First-principles data

* triclinic TlIn3H4S4 (P1): MACE-MPA-0+D3(BJ) (machine-learned potential) lowest Γ-point phonon frequency excluding acoustic modes (imaginary reported as negative) 39.98 cm^-1